Simulation summary

[r²SCAN] RuNiP4 in P2/m, monoclinic: avg. Bader charge (Ni) = 0.22 e, avg. Bader charge (Ru) = 0.18 e, avg. Bader charge (P) = -0.10 e
[r²SCAN] Zn3Mg8Ba3 in Immm, orthorhombic: avg. Bader charge (Ba) = 1.08 e, avg. Bader charge (Mg) = 0.48 e, avg. Bader charge (Zn) = -2.37 e
[r²SCAN] Ni20Ga3B6 in Fm-3m: avg. Bader charge (Ni) = 0.00 e, avg. Bader charge (Ga) = 0.59 e, avg. Bader charge (B) = -0.30 e
[r²SCAN] Fe4YP2 in P42/mnm, tetragonal: avg. Bader charge (Y) = 1.69 e, avg. Bader charge (Fe) = 0.25 e, avg. Bader charge (P) = -1.35 e
[r²SCAN] CoLa3C4 in C2/m, monoclinic: avg. Bader charge (La) = 1.46 e, avg. Bader charge (Co) = -0.24 e, avg. Bader charge (C) = -1.03 e
[r2SCAN+rVV10] C26H24Cl2CoN4O8 in P-1: avg. Bader charge (N) = -1.34 e, avg. Bader charge (H) = 0.25 e, avg. Bader charge (Co) = 1.43 e, avg. Bader charge (C) = 0.33 e, avg. Bader charge (O) = -1.26 e, avg. Bader charge (Cl) = -0.26 e
[r²SCAN] Ni5Pt2GaSi2 in P4/mbm: avg. Bader charge (Ni) = -0.09 e, avg. Bader charge (Pt) = -0.91 e, avg. Bader charge (Ga) = 0.49 e, avg. Bader charge (Si) = 0.90 e
[r²SCAN] hafnium metal in P63/mmc, hexagonal: avg. Bader charge (Hf) = 0.01 e
[r²SCAN] YIr3B2 in P6/mmm: avg. Bader charge (Y) = 1.81 e, avg. Bader charge (Ir) = -0.63 e, avg. Bader charge (B) = 0.04 e
[r²SCAN] ZrNbC2 in R-3m: avg. Bader charge (Zr) = 1.96 e, avg. Bader charge (Nb) = 1.88 e, avg. Bader charge (C) = -1.92 e
[r2SCAN+U] rutile chromium(IV) oxide in P42/mnm, tetragonal: avg. Bader charge (Cr) = 2.09 e, avg. Bader charge (O) = -1.04 e
[r²SCAN] CuMgY4 in F-43m, cubic: avg. Bader charge (Y) = 0.96 e, avg. Bader charge (Cu) = -2.43 e
[r2SCAN+rVV10] Tl3LiSb2Se6 in C2/m, monoclinic: avg. Bader charge (Li) = 0.90 e, avg. Bader charge (Tl) = 0.57 e, avg. Bader charge (Sb) = 1.05 e, avg. Bader charge (Se) = -0.79 e
[r²SCAN] Zn2PtSc in Fm-3m, cubic: avg. Bader charge (Sc) = 1.55 e, avg. Bader charge (Pt) = -1.58 e, avg. Bader charge (Zn) = 0.01 e
[r²SCAN] Ra3P6O6N8 in P-3, trigonal: avg. Bader charge (Ra) = 1.70 e, avg. Bader charge (P) = 3.69 e, avg. Bader charge (O) = -1.59 e, avg. Bader charge (N) = -2.21 e
[r2SCAN+rVV10] BiPtSr in Pnma, orthorhombic: avg. Bader charge (Sr) = 1.38 e, avg. Bader charge (Pt) = -1.28 e, avg. Bader charge (Bi) = -0.10 e
[r²SCAN] IrMg2Si2 in P4/mbm, tetragonal: avg. Bader charge (Mg) = 1.63 e, avg. Bader charge (Ir) = -1.98 e, avg. Bader charge (Si) = -0.64 e
[r²SCAN] Pb2As2O7 in C2/m: avg. Bader charge (Pb) = 1.53 e, avg. Bader charge (As) = 2.84 e, avg. Bader charge (O) = -1.25 e
[r2SCAN+U] Np3SmK4O12 in P-1, triclinic: avg. Bader charge (K) = 0.86 e, avg. Bader charge (Sm) = 2.23 e, avg. Bader charge (Np) = 2.79 e, avg. Bader charge (O) = -1.17 e
[r2SCAN+rVV10] La2OSe2 in Cmc21, orthorhombic: avg. Bader charge (La) = 1.94 e, avg. Bader charge (O) = -1.35 e, avg. Bader charge (Se) = -1.26 e
[r2SCAN+rVV10] CsNa2TeCl in Cmcm: avg. Bader charge (Cs) = 0.81 e, avg. Bader charge (Na) = 0.83 e, avg. Bader charge (Te) = -1.59 e, avg. Bader charge (Cl) = -0.88 e
[r²SCAN] ordered SrIn1.5Ga0.5 in Cm, monoclinic: avg. Bader charge (Sr) = 1.32 e, avg. Bader charge (In) = -0.65 e, avg. Bader charge (Ga) = -0.69 e
[r²SCAN] NaWO2(PO4) in P21/c: avg. Bader charge (Na) = 0.91 e, avg. Bader charge (W) = 3.13 e, avg. Bader charge (P) = 3.90 e, avg. Bader charge (O) = -1.32 e
[r2SCAN+rVV10] Sr5Si2As6 in Pbam, orthorhombic: avg. Bader charge (Sr) = 1.41 e, avg. Bader charge (Si) = 0.80 e, avg. Bader charge (As) = -1.45 e